Calculated properties

When CGe2Sc2V2 [I4/mmm, no. 139] is calculated with r2SCAN meta-GGA, the shear modulus G is 82.6 GPa, the Young's modulus is 202 GPa, the Poisson's ratio ν is 0.22, the volumetric mass density is 5.24 g/cm³, the bulk modulus B is 121 GPa and the universal elastic anisotropy (AU) is 0.45.